| formula | space group | functional | remark | energy relative to the C2 phase [meV atom⁻¹] |
|---|---|---|---|---|
| TeSe | F4̄3m | optB88-vdW | doubtful: it includes the strain energy of another functional's geometry | 488.3 |
| BAlN₂ | P4̄m2 | GGA-PBE | doubtful: it includes the strain energy of another functional's geometry | 98.56 |